telluronevskite (Bi<sub>3</sub>TeSe<sub>2</sub>) by r²SCAN+rVV10 -> interband contribution to ε<sub>2</sub> at 0.5 eV 15, interband contribution to ε<sub>2</sub> at 0.75 eV 16, interband contribution to ε<sub>2</sub> at 1 eV 17, interband contribution to ε<sub>2</sub> at 1.25 eV 15, interband contribution to ε<sub>2</sub> at 1.5 eV 15, interband contribution to ε<sub>2</sub> at 2 eV 23
LaScCo4B4 (P4/mmm) by r²SCAN -> interband contribution to ε<sub>2</sub> at 3 eV 13, interband contribution to ε<sub>2</sub> at 5 eV 8.1
orthorhombic CaAsO<sub>3</sub> (Cmcm, No. 63) by r²SCAN -> interband contribution to ε<sub>2</sub> at 0.5 eV 0.28, interband contribution to ε<sub>2</sub> at 0.75 eV 0.00, interband contribution to ε<sub>2</sub> at 1 eV 0.00, interband contribution to ε<sub>2</sub> at 1.25 eV 0.00, interband contribution to ε<sub>2</sub> at 1.5 eV 0.00, interband contribution to ε<sub>2</sub> at 2 eV 0.00
jacutingaite (HgPt<sub>2</sub>Se<sub>3</sub>) by r²SCAN -> interband contribution to ε<sub>2</sub> at 3 eV 16, interband contribution to ε<sub>2</sub> at 5 eV 7.2